DFT (r2SCAN) gives Al substituting for Mg (site 1 of 3) in Mg3CdZn2S6 in Cm (1 in 9) a lattice parameter along the a axis of 13.05 Å, a length of lattice vector b of 3.966 Å, a unit cell dimension c of 11.29 Å, an average of the 4 shortest interatomic distances from the doping site of 2.290 Å and a relative change in volume per atom of 0.488 %. DFT (r2SCAN) gives Cs substituting for Ba (site 2 of 2) in Ba6NO3F2 in C2/m (1 in 18) a near-Fermi-level density of states (DOS, window half-width ≈ 0.4 eV) of 0.162 states/eV per atom. DFT-PBEsol gives a neutral As antisite on the Rh site in rhombohedral Ca₂Rh₃As in No. 166 (24-atom cell, chemical potentials of the pure elements) an E_form of -0.08 eV. DFT (LDA) predicts that Bi substituting for Se in Ge2SSe in P3m1 (1 in 9) has a near-Fermi-level density of states (DOS, window half-width ≈ 0.4 eV) of 0.146 states/eV per atom.